Simulation summary

HSE06-D3(BJ)//r2SCAN+rVV10 run on H-covered Si(001)-2×1, reaction BCl3(g) + H* → BCl2* + HCl(g) (exchange with a surface group; the two bonds swap partners) at a surface Si atom, 2.36 nm² cell (remark: not checked against measurements) finished: adsorption energy before reaction (negative if bound) = -0.36 eV, reaction energy (from the separated reactants to the separated products) = 0.43 eV, reaction energy (from the separated reactants to the adsorbed products, before desorption) = 0.23 eV, desorption energy of the gaseous product = 0.20 eV
rev-vdW-DF2//r2SCAN+rVV10 run on trimethylsilylated amorphous SiO2 (2.1 OSi(CH3)3 nm⁻², 2.1 OH nm⁻²), etch step (*O)3Si(OH) + HF(g) → (*O)3SiF + H2O(g) (HF replacing OH), Si center with Si-O distances of 1.60, 1.61, 1.62 and 1.65 Å before reaction, 1.62 Å bond cleaved, 1.45 nm² simulation cell (remark: not checked against measurements; one patch of a glass that a learned potential made; one site of one small amorphous model) finished: adsorption energy before reaction (negative if bound) = -0.48 eV, reaction energy (from the separated reactants to the separated products) = -0.10 eV, reaction energy (from the separated reactants to the adsorbed products, before desorption) = -0.64 eV, desorption energy of the gaseous product = 0.54 eV